Crystal & Space group & Case & Method & Remark & Result \\
\hline
CdZn5S6 & Cm & +2.4% biaxial strain in the (100) plane, other dimensions held & Stillinger-Weber (force field) & - & E_strain 12.48 meV per atom; mean in-plane stress (negative in compression) 3.951 GPa \\
cubic indium(III) fluoride & Pm-3m & (110) biaxial strain, ε∥ = -3%, ε⊥ = 0 & MACE-MPA-0+D3(BJ) (machine-learned potential) & - & E_strain 20.00 meV per atom; mean in-plane stress (negative in compression) -6.284 GPa \\
trigonal Co5Pd & P-3m1 & -1.6% [1-100] uniaxial strain & MACE-MPA-0 (machine-learned potential) & - & E_strain 2.187 meV per atom; tension-positive uniaxial stress -3.651 GPa \\
MgZnSe2 & Cm & +2.4% uniaxial strain along [001], other dimensions held & PET-OMat-S (machine-learned potential) & - & E_strain 3.473 meV per atom; tension-positive uniaxial stress 1.811 GPa \\
Ba2ZrTiO6 & P4/mmm & +0.8% uniaxial strain along [001] & rigid-ion Morse (force field) & - & E_strain 0.676 meV per atom; tension-positive uniaxial stress 1.936 GPa \\
InCu3O2 & P2 & +2.4% uniaxial strain along [100], other dimensions held & PBE & - & E_strain 1.785 meV per atom; tension-positive uniaxial stress 1.731 GPa \\
orthorhombic GeSi & Pmma & (100) in-plane biaxial strain of +2.4% & WC & - & E_strain 13.71 meV per atom; mean in-plane stress (negative in compression) 4.051 GPa \\
orthorhombic BCo2Ni & Pnma & (001) in-plane biaxial strain of +0.75% & PET-OMat-S (machine-learned potential) & - & E_strain 0.999 meV per atom; mean in-plane stress (negative in compression) 2.270 GPa \\
triclinic GeO6SiSn & P1 & (001) in-plane biaxial strain of -1.5% & rigid-ion Morse (force field) & - & E_strain 1.173 meV per atom; mean in-plane stress (negative in compression) -0.777 GPa \\
monoclinic InN2Sc & Cm & -3.6% strain along the [100] axis, no transverse cell relaxation & PBEsol & doubtful & E_strain 18.19 meV per atom \\
PtSSe3Zr & - & 2D sheet, both in-plane lattice constants changed by +0.75% & PET-OMAD-S (machine-learned potential) & - & E_strain 0.959 meV per atom; average in-plane stress (tensile positive) 0.550 N/m \\
ZB gallium(III) arsenide & - & (110) in-plane biaxial strain of -2% & Tersoff (force field) & - & E_strain 7.572 meV per atom; mean in-plane stress (negative in compression) -2.655 GPa \\
trigonal Ga2Se3TeTl2 & P3m1 & +2.4% strain along the [11-20] axis, no transverse cell relaxation & PET-MAD-S 1.6+D3(BJ) (machine-learned potential) & - & E_strain 3.175 meV per atom; tension-positive uniaxial stress 1.446 GPa \\
trigonal AlGaSb2 & P3m1 & +1.5% [1-100] uniaxial strain & LDA & - & E_strain 1.632 meV per atom; tension-positive uniaxial stress 1.263 GPa \\
WMoS4 & - & sheet, +1.5% uniaxial strain in its plane, at right angles to a shortest lattice vector, other dimensions held & PET-OMAD-S (machine-learned potential) & - & E_strain 2.688 meV per atom; 2D uniaxial stress σ (positive in tension) 2.007 N/m \\
trigonal magnesium germanium nitride & P3m1 & (0001) in-plane biaxial strain of +1% & PBE & - & E_strain 2.066 meV per atom; mean in-plane stress (negative in compression) 2.833 GPa \\
Li3NbS4 & P-43m & +2.25% biaxial strain in the (001) plane & r2SCAN & - & E_strain 2.119 meV per atom; mean in-plane stress (negative in compression) 0.673 GPa \\
monoclinic C8Ta3Ti4V & C2/m & +2.4% [001] uniaxial strain & r2SCAN & - & E_strain 8.917 meV per atom; tension-positive uniaxial stress 11.51 GPa \\
cubic LaO6RbSrTe & F-43m & (111) in-plane biaxial strain of -1.6% & PET-OMAD-S (machine-learned potential) & doubtful: the cells may differ in a second way, such as a distortion that only some of them made, so their differences needn't come from the stated change & E_strain -22.59 meV per atom; mean in-plane stress (negative in compression) 1.752 GPa \\
rhombohedral LiMgMn3O8Zn & R3m & (0001) in-plane biaxial strain of -2.25% & SevenNet-l3i5 (machine-learned potential) & - & E_strain 8.611 meV per atom; mean in-plane stress (negative in compression) -5.788 GPa \\
cubic As4Ga3In & P-43m & (001) in-plane biaxial strain of +1.2% & PBEsol & - & E_strain 1.979 meV per atom; mean in-plane stress (negative in compression) 1.082 GPa \\
Cs2AgInCl6 double perovskite & Fm-3m & +3% biaxial strain in the (001) plane & PBEsol & - & E_strain 6.189 meV per atom; mean in-plane stress (negative in compression) 1.009 GPa \\
ferberite (iron(II) tungstate) & - & +1% [001] uniaxial strain & PET-OMat-S (machine-learned potential) & - & E_strain 0.662 meV per atom; tension-positive uniaxial stress 1.774 GPa \\
monoclinic Al2Ga3InSb6 & Cm & -2.4% strain along the [010] axis, no transverse cell relaxation & PBEsol & - & E_strain 5.330 meV per atom; tension-positive uniaxial stress -2.369 GPa \\
GeSi5N8 & Pm & -0.8% uniaxial strain along [100] & GFN1-xTB (tight binding) & - & E_strain 0.461 meV per atom; tension-positive uniaxial stress -1.586 GPa \\
rhombohedral Co2Cu3 & R-3m & (0001) biaxial strain, ε∥ = +1%, ε⊥ = 0 & PET-OMat-S (machine-learned potential) & - & E_strain 2.705 meV per atom; mean in-plane stress (negative in compression) 3.764 GPa \\
tetragonal Al2LaO6Y & I-42m & (001) in-plane biaxial strain of -1.5% & r2SCAN & - & E_strain 5.883 meV per atom; mean in-plane stress (negative in compression) -5.878 GPa \\
cubic BaCaO6Ti2 & Fm-3m & (111) in-plane biaxial strain of +1.5% & r2SCAN+SOC & - & E_strain 6.480 meV per atom; mean in-plane stress (negative in compression) 5.594 GPa \\
cubic Fe5O8Zn & F-43m & -1.2% [110] uniaxial strain & PET-OMat-S (machine-learned potential) & - & E_strain 0.929 meV per atom; tension-positive uniaxial stress -2.083 GPa \\
tetragonal N5Nb4 & I4/m & (100) in-plane biaxial strain of -3% & PET-MAD-S 1.6 (machine-learned potential) & - & E_strain 37.02 meV per atom; mean in-plane stress (negative in compression) -18.38 GPa \\
monoclinic GeRb2S3 & C2/m & (001) biaxial strain, ε∥ = +4.5%, ε⊥ = 0 & PET-OMat-S (machine-learned potential) & - & E_strain 11.44 meV per atom; mean in-plane stress (negative in compression) 1.077 GPa \\
trigonal MoSe3TeW & P3m1 & -2.4% [0001] uniaxial strain & PET-OMAD-S+D3(BJ) (machine-learned potential) & - & E_strain 3.363 meV per atom; tension-positive uniaxial stress -2.525 GPa \\